Computed values

compound	symmetry	method	net magnetic moment μ [μ_B/atom]
orthorhombic Ti₅Sb	Cmmm, orthorhombic	DFT-r2SCAN	0.00
tetragonal FeNi₉Zn₂	P4/mmm, tetragonal	DFT-r2SCAN	0.66
tetragonal Hf₂MnCo	P4/mmm, tetragonal	DFT-r2SCAN	0.07
rhombohedral Mn₃GeO₆	R3, rhombohedral	r²SCAN+U	0.30